{"formula": "1T-ZrS₂ monolayer, free-standing, with adjacent upper-face and lower-face S vacancies at minimum separation and one Na atom", "xc": "r²SCAN+rVV10", "remark": "this method missed its lab check; the empty opening is metastable", "energy relative to the free atom (at the transition state for passing through) [eV]": -0.30, "energy relative to bulk Na (at the transition state for passing through) [eV]": 0.83, "energy relative to an adatom on the pristine sheet (at the transition state for passing through) [eV]": 2.32}
{"formula": "zinc-blende Si₀.₅Ge₀.₅", "sg": "F4̄3m", "case": "F–vacancy complex (Fᵢ–V(Ge)), an ordered alloy, net spin 2 μB at charge -1 and 1 μB at charge -2", "xc": "HISS", "remark": "the spin is unsure; this method missed its lab check", "transition level above valence band (-1/-2) [eV]": 1.28, "transition level below conduction band (-1/-2) [eV]": 0.07}
{"formula": "the gas-phase dissociation Zr(NH2)4⁺ → Zr(NH2)3 + NH2⁺", "xc": "ωB97M-V//ωB97X-D3(BJ)", "remark": "not checked against measurements", "dissociation energy at 0 K [eV]": 7.23}
{"formula": "aqueous reaction Si(NHSiH₃)F₂-NHSiH₃ + HF + H₃O⁺ (Si–N cleavage, silicon nitride cluster model)", "case": "3 further explicit waters, etchant at 1 mol/L, its parts already together, associative path", "xc": "ωB97M-V/SMD//B3LYP-D4", "remark": "this method missed its lab check", "electronic energy of the fourth transition state relative to the separated reactants (Si-O forms) [kJ/mol]": -94.6, "electronic energy of the fourth intermediate relative to the separated reactants (adduct) [kJ/mol]": -166.4, "electronic energy of the fifth transition state relative to the separated reactants (H transfer) [kJ/mol]": -143.4, "electronic energy of the fifth intermediate relative to the separated reactants (adduct) [kJ/mol]": -156.7, "electronic energy of the sixth transition state relative to the separated reactants (Si-N breaks) [kJ/mol]": -100.8, "electronic energy of the product complex relative to the separated reactants [kJ/mol]": -156.9}
{"formula": "two H sitting in one O vacancy of amorphous In-Zn oxide having In:Zn = 1:2", "xc": "HSE06 (relaxed in HSE06)", "remark": "a learned potential made the glass; not checked against measurements", "standard deviation over sites of the reaction energy per H of filling the vacancy from H2 gas (charge 0 when empty and 0 when filled, Fermi level at the conduction band minimum) [eV]": 0.06, "standard deviation over sites of the reaction energy per H of filling the vacancy from H2 gas (charge +2 when empty and 0 when filled, Fermi level at the conduction band minimum) [eV]": 0.59}
{"formula": "Ruddlesden-Popper phase Sr₃Zr₂O₇", "case": "(001) film at 0% biaxial strain, space group Cmc21", "xc": "HSE06 on r²SCAN+rVV10 geometries", "remark": "not checked against measurements", "computed band gap [eV]": 5.40}
{"formula": "zircon-type ZrSiO₄", "case": "H–vacancy complex (Hᵢ–V(O)), in its lowest form at each charge", "xc": "r²SCAN", "remark": "not checked against measurements", "lowest principal value of the elastic dipole (positive if it expands the crystal) (charge -1, Fermi level at the valence band top) [eV]": -7.8, "middle principal value of the elastic dipole (positive if it expands the crystal) (charge -1, Fermi level at the valence band top) [eV]": -0.4, "highest principal value of the elastic dipole (positive if it expands the crystal) (charge -1, Fermi level at the valence band top) [eV]": 5.8}
{"formula": "OH-terminated amorphous SiO₂ (4.1 OH nm⁻²)", "case": "Mo(CO)6 adsorbed on a full inhibitor layer of 1,2,4-triazole (bound by triazole + OH* → C2H2N3* + H2O; 3.4 per nm²), less one molecule per cell,, 1.45 nm² cell", "xc": "r²SCAN+rVV10", "remark": "not checked against measurements; one patch of a glass that a learned potential made; the slab has a lower form", "molecular adsorption energy (negative if bound) [eV]": -0.69}